Calculated properties

Q: What does DFT-PBEsol give for rhombohedral Mg2PI (space group R3m, no. 160)?
A: The volume is 30 Å³/atom.